Task: estimate the PBEsol result for Cu-site Au in cubic Zr-Cu-Cd compound ZrCu₂Cd [Fm-3m] (1 out of 16).
Answer: electronic DOS in a window of about ±0.4 eV centered on the Fermi energy 0.401 states/eV per atom